First-principles data

Formula, Symmetry, Case, Method, Remark, Result
Ti₁₀ON, #2, -, hybrid DFT (HSE06), -, D(E) averaged from about 0.4 eV below to about 0.4 eV above E_F 0.467 states/eV per atom
YTi2Co2, I4/mmm, "(100) surface, 16.4 Å film", HISS, -, D(E) averaged from about 0.2 eV below to about 0.2 eV above E_F 0.568 states/eV per atom
(11-20) FeCo₄Ni₃ surface, #160, 3.7 Å film, DFT (r2SCAN), -, total magnetic moment per atom 1.66 μB/atom
PoSe₃, #229, "substitutional In impurity at the Po site, 1 in 16", DFT-PBEsol, "doubtful: the k-mesh, or the interpolation on it, may be too coarse", substitution energy -1.18 eV